Simulation summary

CuFeSb(100) surface in P4/nmm, tetragonal, 9.6 Å slab; r2SCAN meta-GGA; surface energy: 1.10 J/m2
LaRuPd2Al4 in R-3m, neutral N interstitial, 32-atom cell; HSE06 hybrid DFT; density of states within about 0.4 eV of the Fermi level: 0.282 states/eV per atom
K4HClBr2 in P2/m, monoclinic, substitutional O on the Cl site (O(Cl)), 1 out of 4; rMS-RPBEl (remark: doubtful: it includes the strain energy of another functional's geometry); substitution energy: 2.64 eV
YZrZn2(110) surface in P4/mmm, tetragonal, 7.2 Å slab; r2SCAN meta-GGA; density of states within about 0.2 eV of the Fermi level: 1.060 states/eV per atom
paramontroseite VO2; PBEsol+DMFT; largest lasting moment of a d shell in the paramagnet: 0.694 μB; largest instantaneous moment of a d shell: 1.586 μB
Rb3AuI2 in I4/mmm, tetragonal; PET-MAD-S 1.6+D3(BJ) (machine-learned potential); volume: 46.2 Å³/atom
Fr2PtH2 in I4/mmm, (100) surface, 4.4 Å film; HSE06 hybrid DFT; theoretical band gap: 1.76 eV
In2GaAlSe6(110) surface in C2/c, monoclinic, 8.7 Å slab; r2SCAN meta-GGA; electron affinity: 4.36 eV
Ti2NbRu6Al3(10-10) surface in P-3m1, trigonal, 3.7 Å slab; HSE06 hybrid DFT (remark: doubtful: it includes the strain energy of another functional's geometry); surface energy: 2.99 J/m2
CsMgBr3 in P63/mmc, hexagonal, neutral Cs-site vacancy (V(Cs)), 30-atom supercell, referenced to the pure elements; SevenNet-l3i5 (machine-learned potential); formation energy: 3.42 eV
RuNi4Al5(101) surface in P4/mmm, tetragonal, 11.4 Å slab; HSE06 hybrid DFT; work function: 4.39 eV
Ta3TiC4 in I4/mmm, tetragonal, substitutional Hf on the Ti site (Hf(Ti)), 1 out of 4; LAK; density of states within about 0.4 eV of the Fermi level: 0.285 states/eV per atom
Na5GaGe2 in P21/m, monoclinic, substitutional Cd on the Ga site (Cd(Ga)), 1 out of 4; HSE06 hybrid DFT (remark: doubtful: it includes the strain energy of another functional's geometry); substitution energy: 0.90 eV
Hf4C2AsTe(11-20) surface in P-6m2, hexagonal, 3.4 Å slab; DFT (PBEsol); work function: 4.19 eV
Fe3Al in Fm-3m, cubic, substitutional Ca on the Fe site (Ca(Fe)) (next to 4 Al and 4 Fe), 1 out of 24; DFT (PBEsol); lattice constant a: 5.735 Å; mean distance from the doped site to its 8 nearest neighbours: 2.632 Å; change in volume per atom: 3.962 %
SrRhSn(100) surface in P4/nmm, tetragonal, 6.7 Å slab; PET-OMAD-S (machine-learned potential); surface energy: 0.75 J/m2
eta-Ti4Cu2O, substitutional Cr on the Ti site (Cr(Ti)) (6-fold site), 1 out of 16; r2SCAN meta-GGA; density of states within about 0.4 eV of the Fermi level: 0.736 states/eV per atom; spin polarisation near the Fermi level: -11.71 %; net spin moment of the cell: 9.748 μB; largest spin moment on one atom: 2.857 μB
RuRh2Al3 in P4/mmm, tetragonal, neutral Al-site vacancy (V(Al)) (14-fold site), periodic cell with 24 atoms; r2SCAN meta-GGA; mean outward shift of the defect site's first shell of neighbours: -0.021 Å; largest shift of a host atom: 0.058 Å
WHfS4 in C2/m; BEEF-vdW; theoretical band gap: 0.00 eV
NiWP2(10-10) surface in P63/mmc, hexagonal, 14.4 Å slab; BEEF-vdW; work function: 5.29 eV
Fe3Ge(110) surface in Fm-3m, cubic, 8.0 Å slab; HSE06 hybrid DFT; work function: 4.50 eV
Ba2NiO4(001) surface in I4/mmm, tetragonal, 6.4 Å slab; HSE06 hybrid DFT (remark: doubtful: the average over energy may be far from the value at the Fermi level itself, and can even change the other way); density of states within about 0.2 eV of the Fermi level: 0.522 states/eV per atom
BeO in P63/m, neutral He interstitial, 36-atom cell, Be-rich; HSE06 hybrid DFT; formation energy: 0.40 eV
CdSn2As2(11-20) surface in R-3m, rhombohedral, 8.1 Å slab; DFT (PBEsol); density of states within about 0.2 eV of the Fermi level: 0.319 states/eV per atom
Hf3TiIn in Cmcm, orthorhombic; DFT (PBEsol); bulk modulus: 112 GPa
Sn2Ge4Te5S in Pm, monoclinic; MACE-MPA-0 (machine-learned potential); volume: 30.6 Å³/atom
Ti2WGe2 in P4/mbm, (100) surface, 13.2 Å film; PET-OMat-S (machine-learned potential); surface energy: 2.13 J/m2
CaCu4Al7Pb in C2, monoclinic, near configuration; DFT (PBEsol); density of states within about 0.4 eV of the Fermi level: 0.274 states/eV per atom; interaction energy of the pair (negative for attraction): 0.050 eV
MoAl12 in Im-3, cubic, substitutional Be on the Al site (Be(Al)), 1 out of 48; HSE06 hybrid DFT (remark: doubtful); density of states within about 0.4 eV of the Fermi level: 0.272 states/eV per atom
Co2WSi3 in P-4m2, tetragonal, neutral Co antisite on the Si site (Co(Si)) (site 2 of 3), periodic cell with 24 atoms; WC (remark: doubtful: the moment doesn't fit the electron count, so bands are partly filled on this k-mesh); net spin moment of the cell: 2.341 μB; largest spin moment on one atom: 1.592 μB
AgGaTe2 in R3m, rhombohedral, substitutional Sb on the Te site (Sb(Te)) (next to 1 Ag and 3 Ga), 1 out of 14; r2SCAN-L (remark: doubtful: it includes the strain energy of another functional's geometry); substitution energy: 0.06 eV
Ta19VMo12 in I4mm, tetragonal; r2SCAN meta-GGA; density of states within about 0.4 eV of the Fermi level: 0.870 states/eV per atom